The Zn–Zn complex (Zn(Ga)–Zn(Ga)) in monoclinic IGZO (space group P2/m, #10) (Ga and Zn ordered in rows, charge 0, spin 1, about C2h symmetry, nucleus: O with 1 Zn at 1.93 Å and 3 In at 2.17 to 2.20 Å, 2.92 Å from the atom with the most spin, mean of 2 alike) was studied in DFT-HSE06, where its ¹⁷O isotropic hyperfine coupling constant equals -3.45 MHz, its ¹⁷O dipolar hyperfine coupling T (A∥ = a_iso + 2T) equals -3.49 MHz, its ¹⁷O quadrupole coupling constant equals -1.00 MHz, its asymmetry parameter of the electric-field-gradient (EFG) tensor equals 0.39, its atomic spin population (Voronoi partitioning) equals 0.041 electrons and its site-projected net spin of s character (PAW sphere) equals 0.001 electrons.
Within transition-state theory with Eckart tunneling on ωB97M-V//ωB97X-D3(BJ), the gas-phase oxidative addition Pt(CH3)2(cod) + H2 → PtH2(CH3)2(cod) (cod: 1,5-cyclooctadiene) (remark: this method missed its lab check on rates; may be far slower at low pressure) is found to have a log10 per-collision reaction probability (HPL, 100 °C) of -18.4, a log10 per-collision reaction probability (HPL, 200 °C) of -15.3, a log10 per-collision reaction probability (HPL, 300 °C) of -13.3 and a log10 per-collision reaction probability (HPL, 400 °C) of -11.9.